First-principles data

| Formula | Method | Calculated band gap [eV] |
|---|---|---|
| scheelite-type barium tungsten oxide | HSE06 hybrid DFT | 6.34 |